Simulation summary

monoclinic Ca₃PbTi₈F₄₀ (Cm, No. 8) was studied in PBE0, where its static dielectric constant κ equals 9.2.

Within r2SCAN, a (210)-oriented orthorhombic TiVP surface (Pnma, No. 62) is found to have a work function φ of 4.20 eV.

Within r2SCAN, tetragonal NiGaSn (I4/mmm, No. 139) is found to have a crystallographic density D_x of 7.82 g cm⁻³, an E_compound − E_competing phases of 88 meV/atom, a cohesive energy of the solid of 3.78 eV per atom and a DOS at the Fermi level of 0.32 per eV per atom.

Within the study of a defect (r2SCAN, against HSE06's band edges), an Al interstitial (Alᵢ) in monoclinic In₂Si₂O₇ (C2/m, No. 12) is found to have a defect formation enthalpy at mid-gap E_F under the growth conditions most favourable to the defect of 1.10 eV and a formation energy of the interstitial with the Fermi level at midgap, referenced to the pure element of -2.45 eV.

rhombohedral Li₄Hf₃S₈ (R3̄m, No. 166) was studied in r2SCAN+rVV10, where its bulk modulus B equals 55 GPa.

Within r2SCAN, a (100)-oriented monoclinic Hf₁₅MoO₃₂ surface (Cm, No. 8) (remark: may be polar) is found to have a surface energy of 1.35 J m⁻².

a (101̄1)-oriented trigonal Mg₃Au₂Zn surface (P3̄m1, No. 164) was studied in r2SCAN, where its surface energy equals 0.98 J m⁻².

AuGeTe (Pmn21) was studied in r2SCAN+D4, where its magnetization M equals 0.00 μB per atom.

Within r2SCAN, the (010) surface of Hf3Pd3Al2 (Cmcm) is found to have a surface energy of 1.66 J m⁻².

tetragonal Ag₂HgSiSe₄ (I4̄2m, No. 121) was studied in derived from HSE06, and from the study of doping limits (r2SCAN, against HSE06's band edges), where its Fermi energy range ΔE_F between the two doping limits equals 0.55 eV.

orthorhombic InGa₂AlO₆ (Pna2₁, No. 33) was studied in HSE06, where its cell volume per atom equals 10.7 Å³ per atom.

inverse perovskite Ti₃InN was studied in r2SCAN+rVV10, where its magnetization M equals 0.00 μB per atom.